First-principles data

* monoclinic Cs<sub>2</sub>Pb<sub>2</sub>Br<sub>3</sub>Cl<sub>3</sub> [Cm]: HSE06 average nearest-neighbor distance around Br (CN = 2) 3.048 angstrom, average nearest-neighbor distance around Cl (CN = 2) 2.929 angstrom
* Pt4I5Br3 [P1]: r2SCAN average nearest-neighbor distance around Br (CN = 2) 2.470 angstrom
* monoclinic VH<sub>4</sub>O<sub>2</sub>Br<sub>2</sub> [C2/m]: PBEsol (remark: not the ground state) average nearest-neighbor distance around Br (CN = 2) 2.292 angstrom
* triclinic Hf<sub>2</sub>Se<sub>4</sub>BrCl<sub>3</sub> [P1]: r2SCAN+D3(BJ) average nearest-neighbor distance around Br (CN = 2) 2.739 angstrom
* triclinic Rh<sub>2</sub>Cl<sub>2</sub>I<sub>3</sub>Br [P1]: HSE06+D3 average nearest-neighbor distance around Br (CN = 2) 2.501 angstrom
* triclinic CaThIBr<sub>5</sub> [P1]: r2SCAN+D3(BJ) average nearest-neighbor distance around Br (CN = 2) 2.867 angstrom
* monoclinic TlCdInI<sub>2</sub>Br<sub>4</sub> [C2]: HSE06 average nearest-neighbor distance around Br (CN = 2) 2.760 angstrom, average nearest-neighbor distance around I (CN = 2) 2.934 angstrom
* orthorhombic LaIBr<sub>2</sub> [Cmc2<sub>1</sub>]: r2SCAN+D3(BJ) average nearest-neighbor distance around Br (CN = 2) 3.027 angstrom
* SrH4O2Br2 [C2/m]: PBEsol average nearest-neighbor distance around Br (CN = 2) 2.279 angstrom
* RbMgAsBr5Cl [P1]: HSE06 average nearest-neighbor distance around Br (CN = 2) 2.666 angstrom